Task: estimate the DFT (r2SCAN) result for a (0 0 1)-oriented triclinic Sc-Pd-Au compound ScPd4Au5 surface (P-1, #2) (6.1 Å film).
Answer: DOS within ~0.2 eV of EF 0.302 states/eV per atom